{"formula": "Au3Cu2BiIn2Sn", "sg": "#156", "xc": "PET-OMAD-S (machine-learned potential)", "V/N [Å3/atom]": 21.6}
{"formula": "Sn2SiGeC4", "sg": "#115", "case": "neutral silicon-on-germanium antisite (SiGe), 32-atom cell", "xc": "rVV10", "calculated largest E_g near the Fermi energy [eV]": 1.360, "calculated ε(lowest unoccupied) − ε(highest occupied) [eV]": 1.360}